Computed values

## gaseous RhCp(CO)(OH2), name: aqua(carbonyl)(cyclopentadienyl)rhodium
ωB97M-V//ωB97X-D3(BJ) results
remark: not checked against measurements
vertical ionization energy: 6.59 eV
adiabatic IE: 6.22 eV
EA_vert: 0.02 eV
adiabatic EA (anion relaxes to weakly associated fragments): 1.16 eV

## gaseous Ir(acac)2, name: bis(acetylacetonato)iridium
ωB97M-V//ωB97X-D3(BJ) results
remark: not checked against measurements
vertical ionization energy: 6.98 eV
adiabatic IE: 6.85 eV
EA_vert: 0.87 eV
electron affinity (adiabatic): 0.97 eV
E(neutral) − E(anion) at the anion's equilibrium geometry: 1.02 eV